Calculated properties

compound  space group  system  functional  remark  maximum power factor per unit relaxation time (PF/τ) at 300 K [×10¹⁰ W/(m K² s)]  maximum power factor per unit relaxation time (PF/τ) at 600 K [×10¹⁰ W/(m K² s)]  maximum power factor per unit relaxation time (PF/τ) at 900 K [×10¹⁰ W/(m K² s)]
Zn2Sr2O2TeS  No. 156  holes in the valence band  r2SCAN+SOC  The undoped crystal's own electrons and holes change the coefficient by 10 μV/K or more up to 10¹⁸ per cm³ at 900 K, and the second set's often at heavier doping and lower temperature too. Those values hang on the gap, and on giving electrons and holes the same relaxation time. r2SCAN usually makes a gap too narrow. HSE06 gives these bands a gap of 1.30 eV  4.4  7.5  10
Ru2BaGe2  No. 70  electrons as charge carriers  r2SCAN+SOC  The undoped crystal's own electrons and holes change the coefficient by 10 μV/K or more up to 10²¹ per cm³ at 300 K, up to 10²¹ at 600 K and up to 10²¹ at 900 K, and the second set's often at heavier doping and lower temperature too. Those values, of which some even have their sign reversed, hang on the overlap, and on giving electrons and holes the same relaxation time. HSE06 gives these bands no gap  2.4  2.6  2.9